Computed values

With DFT-PBEsol, we obtain for hexagonal BaAcTe2 (No. 194) a net magnetic moment μ of 0.00 μB per atom.